Calculated properties

[HSE] SnAsN3 (P2_1, monoclinic): lattice contribution to the a-axis thermal conductivity at 300 K (HSE06 + BTE) = 10.80 W m⁻¹ K⁻¹, lattice thermal conductivity κb at 300 K from HSE06 BTE calculations = 12.12 W m⁻¹ K⁻¹, lattice thermal conductivity along the c axis at 300 K (BTE, HSE06) = 9.95 W m⁻¹ K⁻¹, HSE06 BTE mean free path Λ50 at 50% thermal conductivity accumulation at 300 K = 128.3 nm, κL,avg (300 K, isotopically pure, BTE, HSE06) = 11.42 W m⁻¹ K⁻¹, four-phonon scattering fraction for heat-carrying phonons at 300 K (BTE, HSE06) = 15.2 %
[HSE] AuInSe2 (I-42m, tetragonal): lattice contribution to the a-axis thermal conductivity at 300 K (HSE06 + BTE) = 3.49 W m⁻¹ K⁻¹, lattice thermal conductivity κb at 300 K from HSE06 BTE calculations = 3.49 W m⁻¹ K⁻¹, lattice thermal conductivity along the c axis at 300 K (BTE, HSE06) = 0.65 W m⁻¹ K⁻¹, HSE06 BTE mean free path Λ50 at 50% thermal conductivity accumulation at 300 K = 33.8 nm, κL,avg (300 K, isotopically pure, BTE, HSE06) = 2.56 W m⁻¹ K⁻¹, four-phonon scattering fraction for heat-carrying phonons at 300 K (BTE, HSE06) = 19.7 %
[HSE] Nd3GdAl4O12 (Pm) (remark: without scattering by spins): lattice contribution to the a-axis thermal conductivity at 300 K (HSE06 + BTE) = 7.30 W m⁻¹ K⁻¹, lattice thermal conductivity κb at 300 K from HSE06 BTE calculations = 6.27 W m⁻¹ K⁻¹, lattice thermal conductivity along the c axis at 300 K (BTE, HSE06) = 7.90 W m⁻¹ K⁻¹, κL,avg (300 K, isotopically pure, BTE, HSE06) = 7.19 W m⁻¹ K⁻¹, κL along the highest-κL direction (BTE, HSE06, 300 K) = 7.90 W m⁻¹ K⁻¹
[HSE] BaLu2O4 (Pnma): lattice contribution to the a-axis thermal conductivity at 300 K (HSE06 + BTE) = 4.79 W m⁻¹ K⁻¹, lattice thermal conductivity κb at 300 K from HSE06 BTE calculations = 10.12 W m⁻¹ K⁻¹, lattice thermal conductivity along the c axis at 300 K (BTE, HSE06) = 4.21 W m⁻¹ K⁻¹, HSE06 BTE mean free path Λ50 at 50% thermal conductivity accumulation at 300 K = 37.8 nm, κL,avg (300 K, isotopically pure, BTE, HSE06) = 6.39 W m⁻¹ K⁻¹, four-phonon scattering fraction for heat-carrying phonons at 300 K (BTE, HSE06) = 4.9 %
[HSE] Ga2GeTe (I-42d, tetragonal): lattice contribution to the a-axis thermal conductivity at 300 K (HSE06 + BTE) = 9.76 W m⁻¹ K⁻¹, lattice thermal conductivity κb at 300 K from HSE06 BTE calculations = 9.76 W m⁻¹ K⁻¹, lattice thermal conductivity along the c axis at 300 K (BTE, HSE06) = 8.81 W m⁻¹ K⁻¹, HSE06 BTE mean free path Λ50 at 50% thermal conductivity accumulation at 300 K = 92.6 nm, κL,avg (300 K, isotopically pure, BTE, HSE06) = 9.70 W m⁻¹ K⁻¹, four-phonon scattering fraction for heat-carrying phonons at 300 K (BTE, HSE06) = 10.0 %
[HSE] MgGeP2 (I-42d, tetragonal): lattice contribution to the a-axis thermal conductivity at 300 K (HSE06 + BTE) = 23.18 W m⁻¹ K⁻¹, lattice thermal conductivity κb at 300 K from HSE06 BTE calculations = 23.18 W m⁻¹ K⁻¹, lattice thermal conductivity along the c axis at 300 K (BTE, HSE06) = 26.34 W m⁻¹ K⁻¹, HSE06 BTE mean free path Λ50 at 50% thermal conductivity accumulation at 300 K = 209.1 nm, κL,avg (300 K, isotopically pure, BTE, HSE06) = 25.58 W m⁻¹ K⁻¹, four-phonon scattering fraction for heat-carrying phonons at 300 K (BTE, HSE06) = 6.3 %
[HSE] Na2GeS3 (P2_1/c, monoclinic): lattice contribution to the a-axis thermal conductivity at 300 K (HSE06 + BTE) = 0.82 W m⁻¹ K⁻¹, lattice thermal conductivity κb at 300 K from HSE06 BTE calculations = 0.64 W m⁻¹ K⁻¹, lattice thermal conductivity along the c axis at 300 K (BTE, HSE06) = 1.01 W m⁻¹ K⁻¹, HSE06 BTE mean free path Λ50 at 50% thermal conductivity accumulation at 300 K = 11.4 nm, κL,avg (300 K, isotopically pure, BTE, HSE06) = 0.84 W m⁻¹ K⁻¹, four-phonon scattering fraction for heat-carrying phonons at 300 K (BTE, HSE06) = 16.8 %
[HSE] ZnBe2Te3 (Cc, monoclinic): lattice contribution to the a-axis thermal conductivity at 300 K (HSE06 + BTE) = 18.88 W m⁻¹ K⁻¹, lattice thermal conductivity κb at 300 K from HSE06 BTE calculations = 16.89 W m⁻¹ K⁻¹, lattice thermal conductivity along the c axis at 300 K (BTE, HSE06) = 18.47 W m⁻¹ K⁻¹, HSE06 BTE mean free path Λ50 at 50% thermal conductivity accumulation at 300 K = 229.1 nm, κL,avg (300 K, isotopically pure, BTE, HSE06) = 19.57 W m⁻¹ K⁻¹, four-phonon scattering fraction for heat-carrying phonons at 300 K (BTE, HSE06) = 7.2 %
[HSE] Mg2B2O5 (P-1, triclinic): lattice contribution to the a-axis thermal conductivity at 300 K (HSE06 + BTE) = 10.04 W m⁻¹ K⁻¹, lattice thermal conductivity κb at 300 K from HSE06 BTE calculations = 9.12 W m⁻¹ K⁻¹, lattice thermal conductivity along the c axis at 300 K (BTE, HSE06) = 8.99 W m⁻¹ K⁻¹, HSE06 BTE mean free path Λ50 at 50% thermal conductivity accumulation at 300 K = 28.2 nm, κL,avg (300 K, isotopically pure, BTE, HSE06) = 9.63 W m⁻¹ K⁻¹, four-phonon scattering fraction for heat-carrying phonons at 300 K (BTE, HSE06) = 9.0 %
[HSE] thortveitite-type In2Si2O7: lattice contribution to the a-axis thermal conductivity at 300 K (HSE06 + BTE) = 8.53 W m⁻¹ K⁻¹, lattice thermal conductivity κb at 300 K from HSE06 BTE calculations = 7.97 W m⁻¹ K⁻¹, lattice thermal conductivity along the c axis at 300 K (BTE, HSE06) = 10.43 W m⁻¹ K⁻¹, HSE06 BTE mean free path Λ50 at 50% thermal conductivity accumulation at 300 K = 50.3 nm, κL,avg (300 K, isotopically pure, BTE, HSE06) = 9.07 W m⁻¹ K⁻¹, four-phonon scattering fraction for heat-carrying phonons at 300 K (BTE, HSE06) = 10.6 %
[HSE] half-Heusler ZrRhSb: lattice contribution to the a-axis thermal conductivity at 300 K (HSE06 + BTE) = 22.26 W m⁻¹ K⁻¹, lattice thermal conductivity κb at 300 K from HSE06 BTE calculations = 22.26 W m⁻¹ K⁻¹, lattice thermal conductivity along the c axis at 300 K (BTE, HSE06) = 22.26 W m⁻¹ K⁻¹, HSE06 BTE mean free path Λ50 at 50% thermal conductivity accumulation at 300 K = 68.3 nm, κL,avg (300 K, isotopically pure, BTE, HSE06) = 23.29 W m⁻¹ K⁻¹, four-phonon scattering fraction for heat-carrying phonons at 300 K (BTE, HSE06) = 5.6 %
[HSE] Cd2ZnSe2S (Cmc2_1, orthorhombic): lattice contribution to the a-axis thermal conductivity at 300 K (HSE06 + BTE) = 5.89 W m⁻¹ K⁻¹, lattice thermal conductivity κb at 300 K from HSE06 BTE calculations = 6.32 W m⁻¹ K⁻¹, lattice thermal conductivity along the c axis at 300 K (BTE, HSE06) = 6.43 W m⁻¹ K⁻¹, HSE06 BTE mean free path Λ50 at 50% thermal conductivity accumulation at 300 K = 283.5 nm, κL,avg (300 K, isotopically pure, BTE, HSE06) = 6.31 W m⁻¹ K⁻¹, four-phonon scattering fraction for heat-carrying phonons at 300 K (BTE, HSE06) = 17.4 %